* hexagonal lanthanum oxide, Ge$_{La}$–O$_{i}$, in its lowest form at each charge: r2SCAN meta-GGA (remark: not checked against measurements) relaxation volume in charge state +2 with the Fermi level at the valence band maximum 8.4 Å³, relaxation volume for q = +2, E$_{F}$ at the CBM 9.0 Å³
* wurtzite AlN (P63mc), Li on Al's site next to Si on Al's site, in its lowest form at each charge: DD-r²SCAN (remark: not checked against measurements) relaxation volume in charge state 0 -0.4 Å³, slope of the defect formation energy versus biaxial strain in the (001) plane (tensile positive) for charge state 0 -45 meV/%, strain derivative of the defect formation energy for uniaxial stress along [100] (tensile strain positive), charge state 0, minimum over defect orientations -28 meV/%, highest slope of formation energy vs. tensile strain among defect orientations, uniaxial stress along [100], charge 0 -10 meV/%
* zinc-blende InP (F-43m), Os on In's site, in its lowest form at each charge: HSE06 hybrid DFT relaxation volume in charge state 0 -16.6 Å³, minimum dE_f/dε over defect orientations for biaxial tensile strain in the (001) plane, charge state 0 34 meV/%, (dE_f/dε_∥)_max over orientations, (001) biaxial strain, tension positive, q = 0 83 meV/%, strain derivative of the defect formation energy for uniaxial stress along [110] (tensile strain positive), charge state 0, minimum over defect orientations -11 meV/%, highest slope of formation energy vs. tensile strain among defect orientations, uniaxial stress along [110], charge 0 44 meV/%
* CuAu-I ordered InGaAs$_{2}$, Be$_{Ga}$–H$_{i}$, an ordered alloy, in its lowest form at each charge: HSE06 hybrid DFT (remark: not checked against measurements) relaxation volume in charge state 0 -0.5 Å³, slope of the defect formation energy versus biaxial strain in the (001) plane (tensile positive) for charge state 0 -11 meV/%, min. dE_f/dε over orientations (uniaxial stress ∥ [100], tetragonal cell, tensile ε > 0, q = 0) -28 meV/%, maximum strain derivative of the defect formation energy over orientations, uniaxial tension along [100] of the tetragonal cell, charge state 0 18 meV/%
* 4H-silicon carbide, S$_{C}$–Ti$_{Si}$, in its lowest form at each charge: DD-r²SCAN (remark: not checked against measurements) relaxation volume in charge state 0 15.7 Å³, slope of the defect formation energy versus biaxial strain in the (001) plane (tensile positive) for charge state 0 -517 meV/%, formation energy change per unit tensile strain under [100] uniaxial stress, defect charge 0 -206 meV/%
* wurtzite GaN (P63mc), Be on Ga's site next to Mn on Ga's site, in its lowest form at each charge: HSE06 hybrid DFT (remark: not checked against measurements) relaxation volume in charge state -1 with the Fermi level at the valence band maximum -5.6 Å³, relaxation volume for q = -1, E$_{F}$ at the CBM -11.7 Å³, gradient of formation energy against tensile biaxial strain, (001) plane, charge -1, p-type limit (E$_{F}$ at VBM) 85 meV/%, rate of change of the formation energy with uniaxial-stress tensile strain along [100], q = -1, Fermi energy at the valence band edge, lowest value over orientations 27 meV/%, strain coefficient of the formation energy (tension positive) for uniaxial loading along [100] with free lateral relaxation, most positive over orientations, charge -1, Fermi level at E$_{V}$ 33 meV/%
* theta-alumina (C2/m), Cl$_{O}$–Va$_{O}$, in the lowest form on its migration path: HSE06 hybrid DFT (remark: a rival form or path lies close; not checked against measurements) relaxation volume in charge state +1 with the Fermi level at the valence band maximum 6.6 Å³, relaxation volume for q = +1, E$_{F}$ at the CBM 13.9 Å³
* bixbyite indium oxide, Mg$_{In}$–Ti$_{In}$, in its lowest form at each charge: HSE06 hybrid DFT (remark: not checked against measurements) relaxation volume in charge state 0 -12.3 Å³, minimum dE_f/dε over defect orientations for biaxial tensile strain in the (001) plane, charge state 0 127 meV/%, (dE_f/dε_∥)_max over orientations, (001) biaxial strain, tension positive, q = 0 145 meV/%, strain derivative of the defect formation energy for uniaxial stress along [110] (tensile strain positive), charge state 0, minimum over defect orientations 39 meV/%, highest slope of formation energy vs. tensile strain among defect orientations, uniaxial stress along [110], charge 0 56 meV/%